Simulation summary

Formula  Space group  System  Theory  Result
BaAu₂O₂  No. 141  -  DFT (LDA)  mean electron effective mass 0.30 m_e
BaPt₄Cd  No. 216  -1% biaxial strain in the (001) plane  PET-MAD-S 1.6 (machine-learned potential)  volume 19.4 Å³/atom
Hf₂TaWC₄  No. 139  -  DFT-PBEsol  bulk modulus 307 GPa
RaCd2Sb2  P-3m1  at 4 GPa  PET-MAD-S 1.6 (machine-learned potential)  lowest optical phonon at the zone centre (negative if imaginary) 38.72 cm⁻¹